Computed values

1. RbCuS (I4/mmm), starting from the I-4m2 structure: DFT-HSE06 calculated smallest direct gap 2.912 eV
2. Al₇P₃Bi₂Sb₂ (R3m): DFT-HSE06 calculated smallest direct gap 0.408 eV
3. Ca₂N₂H (C2/c): DFT-PBEsol volume 14.4 Å³/atom
4. Rh₃Sn (I4/mmm), -2% isotropic strain within the (100) plane: SevenNet-l3i5 (machine-learned potential) energy relative to the unstrained cell 5.871 meV/atom, mean in-plane stress, positive in tension -3.230 GPa
5. CaNi₂LiZn₂ (P-3m1): MACE-MPA-0 (machine-learned potential) elastic constant C44 20.79 GPa, Poisson's ratio (Hill average) 0.314, longitudinal speed of sound in a polycrystal 4.089 km/s, transverse speed of sound in a polycrystal 2.128 km/s, elastic Debye temperature 277.2 K
6. Pb₈SSe₃Te₄ (R-3m): DFT-HSE06 (remark: doubtful: it includes the strain energy of another functional's geometry) formation energy -0.52 eV/atom
7. ZnTiTeO₆ (P312): DFT (LDA) (remark: doubtful) hole mass (harmonic mean over directions) 2.669 m_e
8. NaMgIrH₆ (F-43m): MACE-MPA-0 (machine-learned potential) volume 9.0 Å³/atom
9. delafossite YCuO₂ (R-3m): DFT-PBEsol elastic constant C44 13.41 GPa, Poisson's ratio (Hill average) 0.374
10. TiReSSe₃ (P3m1): r2SCAN+D3(BJ) lowest optical phonon at the zone centre (negative if imaginary) 27.83 cm⁻¹
11. ordered Hf₀.₅Ti₀.₅Se₂ (P2/m), -2% isotropic strain within the (100) plane: r2SCAN+D3(BJ) longest distance from Ti to its first shell of neighbours 2.562 Å, strain normal to the (100) plane 0.984 %
12. Ga2Al4InP7 (Cm): DFT-HSE06 density 3.247 g/cm³, mean distance to the nearest neighbour 2.378 Å, lattice constant a 27.94 Å, lattice constant b 3.910 Å, lattice constant c 5.531 Å, β of the conventional cell 101.4 °
13. RuPd5 (P-62m), +1.5% uniaxial strain along [11-20]: r2SCAN+rVV10 volume 14.6 Å³/atom
14. SrInSn (P6₃mc), keeping the SrHgSn lattice: DFT-r2SCAN mean distance to the nearest neighbour 3.052 Å, mean distance from the In site to its 10 nearest neighbours 3.355 Å
15. CdBe₇S₅Se₃ (P3m1), +1% isotropic strain within the (0001) plane: DFT-r2SCAN lattice constant a 3.626 Å, lattice constant c 23.78 Å, density 3.512 g/cm³, mean distance to the nearest neighbour 2.166 Å, shortest distance from Be to its first shell of neighbours 2.084 Å, longest distance from Be to its first shell of neighbours 2.235 Å
16. Sr2SnO2SeS (Cm), -1% biaxial strain in the (100) plane: r2SCAN+SOC calculated band gap 2.62 eV